According to PBE, L12 Fe3Pd (remark: doubtful) has a mean Fermi velocity of 2.781 10⁵ m/s.
According to PBEsol+SOC, Mo2Nb (space group #164) (remark: doubtful) has a mean Fermi velocity of 7.290 10⁵ m/s.